Simulation summary

compound & symmetry & functional & result \\
\hline
Ca2PdAl7 & P-4m2 & r2SCAN meta-GGA & plasma frequency 4.20 eV; rms Fermi velocity 6.80 ×10⁵ m/s; resistivity times mean free path 20.1 ×10⁻¹⁶ Ω m²; lowest plasma frequency 2.17 eV; highest plasma frequency 4.91 eV; resistivity times mean free path along best axis 15.1 ×10⁻¹⁶ Ω m² \\
Pt₁₂AuIn₃ & P4/mmm & r2SCAN meta-GGA & unscreened plasma energy of free electrons 4.25 eV; least unscreened plasma energy over polarisations 3.58 eV; lowest plasmon 23.23 eV; plasmonic quality −ε1/ε2 at 633 nm 0.35; sunlight absorbed by an opaque piece 33 %; daylight through a 10 nm film 19 % \\
LaTaIr2Al & I-4m2 & r2SCAN meta-GGA & quadrupole coupling size (Ta) 789 MHz; highest NQR line (Ta) 169 MHz; field gradient Vzz (Al) 0.52 ×10²¹ V/m²; field gradient's asymmetry (Al) 0.00; quadrupole coupling size (Al) 1.86 MHz; highest NQR line (Al) 0.558 MHz \\
ErNiSn & Pnma & r2SCAN meta-GGA & colour CIELAB (L*) 72; colour CIELAB (a*) 4; colour CIELAB (b*) 2; colour CIELAB (C*) 5 \\
C₁₆H₆S₆ & C2/c & HSE06 hybrid DFT & calculated band gap 2.06 eV \\
Tl₂TeAt₄ & I4/mmm & r²SCAN+rVV10 & nearest neighbours (Te–At) 3.07 Å; nearest neighbours (Tl–At) 3.67 Å \\
C₈H₂₂N₂O₇ & P2₁ & r²SCAN+rVV10 & hole mass (normal to the bc plane) 10 m_e; hole mass (along c) 28 m_e; hole mass (along b) 31 m_e \\
Sr2Zn3Al & Cm & r2SCAN meta-GGA & interband ε2 (3 eV) 9.3; interband ε2 (5 eV) 3.8 \\
Rb₂CeP₂S₇ & C2 & r²SCAN+rVV10 & electrons per atom (filled shells, Rb 4p) 6.0; band centre from the valence band top (filled shells, Rb 4p) -11.22 eV; electrons per atom (filled shells, Ce 5d) 1.7; electrons per atom (filled shells, Ce 4f) 1.2; band centre from the valence band top (filled shells, Ce 4f) -0.24 eV; electrons per atom (filled shells, P 3p) 2.8 \\
Al₇C₃N₃ & P6₃mc & r2SCAN meta-GGA & states at the Fermi level per eV per atom of its element (Al 3p) 0.036; states at the Fermi level per eV per atom of its element (C 2p) 0.26; states at the Fermi level per eV per atom of its element (N 2p) 0.010 \\
Nb₄ZnGe & P4/mcc & r2SCAN meta-GGA & quadrupole coupling size (Zn) 7.52 MHz; highest NQR line (Zn) 2.26 MHz; field gradient Vzz (Ge) 12.8 ×10²¹ V/m²; field gradient's asymmetry (Ge) 0.00; quadrupole coupling size (Ge) 60.7 MHz; highest NQR line (Ge) 10.1 MHz \\
Y7Rh2S2 & Imm2 & r2SCAN meta-GGA & interband ε2 (3 eV) 10; interband ε2 (5 eV) 7.4 \\